crystal  space group  method  formation energy from the elements [eV atom⁻¹]
Ti4InAlN2  P-6m2  r2SCAN  -1.24
Sr2MgO2Cl2  I4/mmm  r2SCAN  -2.92
antiperovskite Ca3TlN  -  r2SCAN  -0.76
Sr3Cu  Pnma  r2SCAN  0.02